First-principles data

HISS gives the BaN3Cl (010) surface (P21/m, #11) (8.9 Å film) (remark: doubtful: it includes the strain energy of another functional's geometry) a surface energy of 0.3 J/m2.

optB88-vdW gives the Al4Cu2Ir2Ru (100) surface (I-4m2, #119) (4.0 Å film) (remark: doubtful: it includes the strain energy of another functional's geometry) a surface energy of 1.1 J/m2.